Calculated properties

When the etch step (*Ge)2(*GeH)Ge(OH) + HF(g) + HF(g) → (*Ge)2(*GeH)GeF + HF(g) + H2O(g) (HF replacing OH, with a second HF as the proton's relay) on (2×1)-reconstructed Ge(100) surface with one OH/H pair on every dimer and all OH on the same side of the row (at the Ge coordinated before reaction to one O (1.80 Å) and three Ge (2.44, 2.45, 2.52 Å), the 1.80 Å bond breaking, 1.28 nm² cell) is calculated with HSE06-D3(BJ)//r2SCAN+rVV10 (remark: its k-points omit Γ, so the gap may be too wide), the theoretical band gap of the thin slab before the reaction step, including surface states is 1.77 eV, the energy of the highest occupied state of the initial slab, referenced to vacuum is -5.31 eV, the lowest unoccupied orbital energy of the initial slab on the absolute vacuum scale is -3.54 eV, the theoretical Eg of the thin slab at the TS, surface states included is 1.71 eV, the theoretical thin-slab band gap including surface states after the reaction step and removal of any gaseous product is 1.76 eV and the E_HOMO − E_vac of the slab (after the step, any gaseous product desorbed) is -5.56 eV.
We ran r2SCAN+rVV10 on the etch step *Ga + *NH + HF(g) + HF(g) → *Ga-F + *NH-H + HF(g) (HF splitting its H-F bond over Ga and NH, with a second HF as the proton's relay) on GaN(10-10), with one F on each top Ga and one H on each top N (0.99 nm² cell) and found that its theoretical band gap of the thin slab before the reaction step, including surface states is 2.89 eV.
We ran HSE06-D3(BJ)//r2SCAN+rVV10 on the etch step (*O)3Si(NH2) + HF(g) → (*O)2SiF(NH2) + *OH (HF breaking the Si-O back bond) on α-cristobalite SiO2(101) with 4.9 NH2 per nm² (1.63 nm² cell) (remark: the surface is metastable, as it has a lower form) and found that its theoretical band gap of the thin slab before the reaction step, including surface states is 6.06 eV, its energy of the highest occupied state of the initial slab, referenced to vacuum is -6.70 eV, its lowest unoccupied orbital energy of the initial slab on the absolute vacuum scale is -0.63 eV and its theoretical band gap of the thin slab with adsorbed products, including surface states is 5.71 eV.
When the reaction O-H* + TaF5 → O-TaF4* + HF (first ligand exchange) on hydroxylated monoclinic-phase HfO₂(1̄11) at 2.3 terminal plus 2.3 bridging OH per nm² (simulation cell of area 1.31 nm²) is calculated with HSE06-D3(BJ)//r2SCAN+rVV10, the theoretical thin-slab band gap including surface states before the reaction is 5.93 eV, the energy of the slab's highest occupied state with respect to vacuum prior to reaction is -7.76 eV, the position of the initial slab's lowest empty electronic state relative to E_vac is -1.83 eV, the theoretical thin-slab band gap including surface states after the reaction and removal of any gaseous product is 5.74 eV, the E_HOMO − E_vac of the slab after the reaction step with any gaseous product removed is -8.36 eV and the E_LUMO of the reacted slab vs. vacuum (any gas-phase product removed) is -2.62 eV.